PBEsol gives LaSc$_2$S$_4$I in P4/mmm, #123 (-1% uniaxial strain along [100]) a volume of 29.7 Å³/atom.